First-principles data

| crystal | symmetry | system | method | remark | top optical phonon [cm-1] |
|---|---|---|---|---|---|
| TlGaP2 | R3m | - | PBE+D4 | without LO-TO splitting | 350 |
| purple plague (AuAl2) | Fm-3m | - | DFT-LDA | without LO-TO splitting | 272 |
| Hf2ZrTiO8 | C222, No. 21 | +1.5% (001) biaxial strain | GGA-PBEsol | without LO-TO splitting | 814 |
| MoSe2 | - | two-dimensional (2D) nanosheet, lattice fixed to that of MoS2 | SevenNet-0+D3(BJ) (machine-learned potential) | without LO-TO splitting | 334 |
| CdHgSSe | P3m1, No. 156 | -2% (0001) biaxial strain | PET-OMAD-S (machine-learned potential) | without LO-TO splitting | 263 |
| MoSTe | - | two-dimensional (2D) nanosheet, isotropic in-plane strain of +2% | GGA-PBEsol | without LO-TO splitting | 407 |
| CdHg5S3Te3 | P3m1, No. 156 | - | PET-OMAD-S (machine-learned potential) | without LO-TO splitting | 263 |
| Th2Ga | I4/mcm | - | GGA-PBEsol | without LO-TO splitting | 165 |
| WCrO6 | P4/mmm, No. 123 | - | GGA-PBE | without LO-TO splitting | 836 |
| ScAlO3 | R3c, No. 161 | - | MACE-MPA-0 (machine-learned potential) | without LO-TO splitting | 694 |
| SnGe2SiO8 | Imm2, No. 44 | - | rigid-ion Morse (force field) | without LO-TO splitting | 998 |
| Sc4O3Se3 | P2/m | - | SevenNet-0 (machine-learned potential) | without LO-TO splitting | 484 |